DFT results

## orthorhombic MgLu<sub>2</sub>O<sub>4</sub> (#64)
HLE17 results
remark: doubtful
hole effective mass (harmonic mean over directions): 1.272 m_0